Computed values

| Crystal | Space group | System | Theory | Remark | Surface energy [J/m²] |
|---|---|---|---|---|---|
| ThAsTe | P4/nmm | (001) surface | DFT (r2SCAN) | - | 0.26 |
| CuGePS (0001) surface | R3m | - | DFT (r2SCAN) | - | 0.54 |
| Co8RhGe8Te7 (100) surface | P1 | - | DFT (r2SCAN) | - | 0.82 |
| LaMn2PN (010) surface | Cmcm | - | DFT (r2SCAN) | - | 1.37 |
| NaTl3Se4 | P4/mcc | (100) surface | DFT (r2SCAN) | - | 0.20 |
| ordered Mg0.5Cd0.5SnP2 (103) surface | I-4 | - | r2SCAN+rVV10 | may be polar | 0.96 |
| spinel CdFe2O4 (311) surface | - | - | r2SCAN+U | - | 1.25 |
| CsSbTeO6 (031) surface | Imma | - | DFT (r2SCAN) | may be polar | 1.27 |
| Ti3Zn2O (310) surface | P4132 | - | DFT (r2SCAN) | - | 1.94 |
| NiBeP (331) surface | F-43m | spin-unpolarized | DFT (r2SCAN) | - | 1.49 |
| BaPd2Sb2 (112) surface | I4/mmm | - | r2SCAN+rVV10 | - | 0.81 |
| RbPt2Te3 (0001) surface | R-3m | - | r2SCAN+rVV10 | - | 0.20 |
| Tl2Ag2GeTe4 (110) surface | Ibam | - | DFT (r2SCAN) | - | 0.18 |
| BaPd2Zn2 (103) surface | I4/mmm | - | DFT (r2SCAN) | perhaps lowered by a distortion | 0.75 |
| Ta3Nb2B6 (081) surface | Cmmm | - | DFT (r2SCAN) | - | 3.19 |
| Ca2AuZn5 (001) surface | Cmcm | - | DFT (r2SCAN) | - | 0.91 |
| YScAl (010) surface | Cmcm | - | r2SCAN+rVV10 | - | 1.33 |
| Fe5Ir7 (010) surface | Cmmm | - | DFT (r2SCAN) | - | 2.82 |
| CuPd5Te8 (111) surface | F-43m | same facet, different termination | DFT (r2SCAN) | - | 0.39 |
| β-Ga2Se3 (100) surface | Cc | - | DFT (r2SCAN) | may be polar | 0.46 |
| HfRh3 (110) surface | Pm-3m | - | DFT (r2SCAN) | - | 2.51 |
| Y2ZrPd3Al3 | Amm2 | (010) surface | r2SCAN+rVV10 | - | 1.80 |
| Zr5BN4 (201) surface | C2/m | - | DFT (r2SCAN) | - | 1.91 |
| Hg3In2Se5S (10-10) surface | R3 | - | r2SCAN+rVV10 | - | 0.40 |
| Ag2HgSiSeS3 (010) surface | Cm | - | DFT (r2SCAN) | - | 0.34 |
| Hf3CdN | Pm-3m | (100) surface | DFT (r2SCAN) | - | 1.78 |
| YRh2 | P63/mmc | (20-21) surface | r2SCAN+rVV10 | - | 2.19 |
| Hf2Ag (321) surface | I4/mcm | - | r2SCAN+rVV10 | - | 1.84 |
| MgNi27Si26 (111) surface | Pm-3m | spin-unpolarized | DFT (r2SCAN) | - | 0.77 |
| LiMgPtAl | F-43m | (210) surface | DFT (r2SCAN) | - | 1.31 |
| Ag2BeGeSe4 (102) surface | I-4 | - | DFT (r2SCAN) | - | 0.43 |
| Sn2Te5 | C2/m | (40-1) surface | DFT (r2SCAN) | - | 0.17 |